## substitutional In on the Ge site at the NiGe(212)/Ge(001) interface, 1.55×10¹⁴ per cm²
DFT-r2SCAN results
remark: the Fermi level reaches a band edge; an idealized interface; this method failed its lab check
Schottky barrier height for electrons, φBn: 0.38 eV
Schottky barrier height for holes: -0.02 eV

## film of Pd₂₀Te₇(101̄1) (R3̄) on CaNb₂O₄(010) (Pbcm)
r2SCAN+rVV10 with HSE06 band edges results
remark: this method failed a lab check: a barrier's change between two metals on one substrate
n-type Schottky barrier: 2.04 eV
p-type Schottky barrier: 0.05 eV

## Ag(111)/SrMoO₄(112) (scheelite type) interface
r2SCAN+rVV10 with HSE06 band edges results
n-type Schottky barrier: 1.21 eV

## VP₄ contact to Si(001)
r2SCAN with HSE06 band edges results
remark: this method failed its lab check
n-type Schottky barrier: 0.49 eV
p-type Schottky barrier: 0.63 eV

## film of WSi₂(110) (I4/mmm) on MgB₇(001) (Imma)
r2SCAN+rVV10 with HSE06 band edges results
remark: this method failed a lab check: a barrier's change between two metals on one substrate
n-type Schottky barrier: 0.62 eV
p-type Schottky barrier: 1.54 eV

## film of FeNi(100) (P4/mmm) on GaSb(110) (F4̄3m)
r2SCAN+rVV10 with HSE06 band edges results
remark: this method failed a lab check: a barrier's change between two metals on one substrate
n-type Schottky barrier: 0.50 eV
p-type Schottky barrier: 0.12 eV

## Ir(110)–single-layer WSe₂ interface
r2SCAN+rVV10 with HSE06 band edges results
remark: this method failed a lab check: a barrier's change between two contacts, against spectra
n-type Schottky barrier: 0.947 eV
p-type Schottky barrier: 0.802 eV

## Nb₅Si₃ contact to Si(001)
r2SCAN with HSE06 band edges results
remark: this method failed its lab check
n-type Schottky barrier: 0.42 eV
p-type Schottky barrier: 0.70 eV

## CuAu(101)/HfO₂(101) (tetragonal zirconia structure) interface
r2SCAN+rVV10 with HSE06 band edges results
n-type Schottky barrier: 2.46 eV

## film of LaB₆(111) (Pm3̄m) on BaCO₃(100) (Pnma)
r2SCAN+rVV10 with HSE06 band edges results
remark: this method failed a lab check: a barrier's change between two metals on one substrate
n-type Schottky barrier: 2.63 eV
p-type Schottky barrier: 3.63 eV

## MoRh₃ contact to F-terminated diamond(001)
r2SCAN with HSE06 band edges results
remark: this method failed its lab check
n-type Schottky barrier: 1.25 eV
p-type Schottky barrier: 4.04 eV

## NbRh₃ contact to Ge(001)
r2SCAN with HSE06 band edges results
remark: this method failed its lab check
n-type Schottky barrier: 0.54 eV
p-type Schottky barrier: 0.12 eV

## film of AuSn(101̄1) (P6₃/mmc) on MgO(100) (Fm3̄m)
r2SCAN+rVV10 with HSE06 band edges results
remark: this method failed a lab check: a barrier's change between two metals on one substrate
n-type Schottky barrier: 4.05 eV
p-type Schottky barrier: 2.65 eV

## B in place of Si at the interface of C49-TiSi2(010) on Si(001), 1.69×10¹⁴ per cm²
DFT-r2SCAN results
remark: another sort of site lies lower; an idealized interface; this method failed its lab check
Schottky barrier height for electrons, φBn: 0.72 eV
Schottky barrier height for holes: 0.06 eV

## ScNiGa₂ contact to AlAs(001)
r2SCAN with HSE06 band edges results
remark: this method failed its lab check
n-type Schottky barrier: 0.59 eV
p-type Schottky barrier: 1.40 eV

## TiPt₈ contact to 3C-SiC(001)
r2SCAN with HSE06 band edges results
remark: this method failed its lab check
n-type Schottky barrier: 0.71 eV
p-type Schottky barrier: 1.51 eV

## film of WC(101̄0) (P6̄m2) on CuCrO₂(11̄02) (R3̄m)
r2SCAN+rVV10 with HSE06 band edges results
remark: this method failed a lab check: a barrier's change between two metals on one substrate
n-type Schottky barrier: 2.33 eV
p-type Schottky barrier: 0.93 eV

## Im-3m Nb(100) on P-1 HfZrO4(001) [baddeleyite (001)]
r2SCAN+rVV10 with HSE06 band edges results
remark: this method failed a lab check: a barrier's change between two metals on one substrate
n-type Schottky barrier: 0.96 eV
p-type Schottky barrier: 4.41 eV

## Lu3Si5 on Ge(111)
r2SCAN with HSE06 band edges results
n-type Schottky barrier: 0.28 eV
p-type Schottky barrier: 0.37 eV

## a-Ti₀.₆Ge₀.₄O₂/GaN heterojunction
r2SCAN with hybrid band edges results
remark: a learned potential made the glass; this method failed a lab check: barrier for electrons
conduction band offset (Ti₀.₆Ge₀.₄O₂ relative to GaN): 1.149 eV

## film of Sb₂Te(0001) (P3̄m1) on Al₂O₃(0001) (R3̄c)
r2SCAN+rVV10 with HSE06 band edges results
remark: this method failed a lab check: a barrier's change between two metals on one substrate
n-type Schottky barrier: 4.61 eV
p-type Schottky barrier: 3.58 eV

## I4/mcm Mo5Si3(100) on I-42d SiO2(001)
r2SCAN+rVV10 with HSE06 band edges results
remark: this method failed a lab check: a barrier's change between two metals on one substrate
n-type Schottky barrier: 3.36 eV
p-type Schottky barrier: 4.47 eV

## film of La(0001) (P6₃/mmc) on YOF(0001) (R3̄m)
r2SCAN+rVV10 with HSE06 band edges results
remark: this method failed a lab check: a barrier's change between two metals on one substrate
n-type Schottky barrier: 1.48 eV
p-type Schottky barrier: 5.18 eV

## Nb₆C₅ contact to InGaP₂(110)
r2SCAN with HSE06 band edges results
remark: this method failed its lab check
n-type Schottky barrier: 0.76 eV
p-type Schottky barrier: 0.97 eV

## film of Tc(101̄1) (P6₃/mmc) on MgAl₂O₄(111) (Fd3̄m)
r2SCAN+rVV10 with HSE06 band edges results
remark: this method failed a lab check: a barrier's change between two metals on one substrate
n-type Schottky barrier: 3.10 eV
p-type Schottky barrier: 4.17 eV

## film of NbN(100) (Fm3̄m) on SrSi₆N₈(100) (Imm2)
r2SCAN+rVV10 with HSE06 band edges results
remark: this method failed a lab check: a barrier's change between two metals on one substrate
n-type Schottky barrier: 2.31 eV
p-type Schottky barrier: 2.13 eV

## LuSi contact to Si(111), with O segregation
r2SCAN with HSE06 band edges results
remark: this method failed its lab check
n-type Schottky barrier: 0.47 eV
p-type Schottky barrier: 0.65 eV

## a-ScO₁.₂₉N₀.₁₄/4H-SiC heterojunction
r2SCAN with hybrid band edges results
remark: a learned potential made the glass; this method failed a lab check: barrier for electrons
conduction band offset (ScO1.29N0.14 relative to 4H-SiC): 0.422 eV

## C2/m Nb2Se(001) on F-43m InP(110)
r2SCAN+rVV10 with HSE06 band edges results
remark: this method failed a lab check: a barrier's change between two metals on one substrate
n-type Schottky barrier: 0.43 eV
p-type Schottky barrier: 0.95 eV

## Fm-3m TbAs(100) on F-43m AlAs(110)
r2SCAN+rVV10 with HSE06 band edges results
remark: this method failed a lab check: a barrier's change between two metals on one substrate; 4f levels left out
n-type Schottky barrier: 0.51 eV
p-type Schottky barrier: 1.47 eV

## Sr on Ga2AsSb(001)
r2SCAN with HSE06 band edges results
remark: this method failed a lab check: a barrier's change between two contacts on one III–V crystal; this method failed a lab check: a barrier's change between two nitrides or other such compounds on Si or Ge
n-type Schottky barrier: -0.17 eV
p-type Schottky barrier: 0.59 eV

## film of YSi(111) (Cmcm) on NaYS₂(101̄4) (R3̄m)
r2SCAN+rVV10 with HSE06 band edges results
remark: this method failed a lab check: a barrier's change between two metals on one substrate
n-type Schottky barrier: 0.42 eV
p-type Schottky barrier: 2.77 eV